First-principles data

fcc Cu Σ27(115)[1-10] symmetric tilt grain boundary with a solute Mg atom, one solute atom per 1.00 nm² by DFT-PBEsol (remark: the same calculation in r2SCAN missed its lab check) => min E_seg vs. substitutional solute in bulk Cu (E_seg < 0: segregation favored) -0.52 eV